Computed values

baddeleyite-type HfO2, S(O)–Cu(i), charge 0, spin 1/2, on the O site with 3 Hf at a mean 2.08 Å, about C1 symmetry, nucleus: Hf with 7 O at 2.03 to 2.29 Å, 4.4 Å from the atom with the most spin | r2SCAN on HSE06 geometries (remark: this charge is never the stable one) | net spin on the atom (in its Voronoi cell) 0.021 electrons